DFT results

NbMo (No. 74) by PET-MAD-S 1.6 (machine-learned potential) (remark: without LO-TO splitting) => highest zone-center phonon 211 cm-1
CaCd$_2$ (No. 139) by PET-OMat-S (machine-learned potential) (remark: doubtful: it relaxed to a cell whose proportions differ from the given one's by over 8%; without LO-TO splitting) => highest zone-center phonon 142 cm-1